Computed values

| Crystal | Space group | Method | Remark | Result |
|---|---|---|---|---|
| hexagonal sodium phosphide | P63/mmc, hexagonal | BLYP | - | theoretical band gap 0.49 eV |
| NaIrSSe | R3m | MACE-MPA-0 (machine-learned potential) | - | volume 23.7 Å³ per atom |
| Mg2Cd2HgTe5 | Imm2 | MACE-MPA-0 (machine-learned potential) | - | bulk modulus 34 GPa |
| VRe2 | I4/mmm | HSE06 | without LO-TO splitting | highest zone-center phonon frequency 320 cm⁻¹ |